Simulation summary

Mo3W2Nb4 (space group P-3m1, no. 164) / r2SCAN / mean surface energy of the equilibrium shape: 2.99 J/m² / formation energy of a 5 nm particle: 0.272 eV per atom
ZnMg3S4 (space group Pmn21, no. 31) / r2SCAN / mean surface energy of the equilibrium shape: 0.668 J/m² / flatness of the equilibrium shape: 1.08 / formation energy of a 5 nm particle: -1.357 eV per atom
Ti4ZrN6 (space group C2/m, no. 12) / PBEsol / mean surface energy of the equilibrium shape: 1.243 J/m² / share of the equilibrium shape on its main form of face: 62 % / flatness of the equilibrium shape: 1.18 / elongation of the equilibrium shape: 1.02 / sphericity of the equilibrium shape: 0.81 / formation energy of a 5 nm particle: -1.561 eV per atom
Ti2GeO6 (space group P-31m, no. 162) / r2SCAN+U+rVV10 / mean surface energy of the equilibrium shape: 0.93 J/m² / share of the equilibrium shape on its main form of face: 62 % / flatness of the equilibrium shape: 1.8 / elongation of the equilibrium shape: 1 / sphericity of the equilibrium shape: 0.90 / formation energy of a 5 nm particle: -2.645 eV per atom
BeIrSr (space group P4/nmm, no. 129) / r2SCAN+rVV10 / mean surface energy of the equilibrium shape: 0.786 J/m² / share of the equilibrium shape on its main form of face: 50 % / flatness of the equilibrium shape: 2.1 / elongation of the equilibrium shape: 1 / sphericity of the equilibrium shape: 0.82 / formation energy of a 5 nm particle: -0.091 eV per atom
V2ZrSe4 (space group C2/m, no. 12) / r2SCAN / mean surface energy of the equilibrium shape: 0.506 J/m² / share of the equilibrium shape on its main form of face: 58 % / flatness of the equilibrium shape: 2.53 / elongation of the equilibrium shape: 1.09 / sphericity of the equilibrium shape: 0.76 / formation energy of a 5 nm particle: -1.131 eV per atom
Ti5Co2Zn4 (space group I4/mmm) / r2SCAN / mean surface energy of the equilibrium shape: 1.78 J/m² / elongation of the equilibrium shape: 1
SnNi6Cr (space group P-6m2, no. 187) / r2SCAN / mean surface energy of the equilibrium shape: 1.84 J/m² / share of the equilibrium shape on its main form of face: 29 % / flatness of the equilibrium shape: 1 / elongation of the equilibrium shape: 1.03 / sphericity of the equilibrium shape: 0.95 / formation energy of a 5 nm particle: 0.167 eV per atom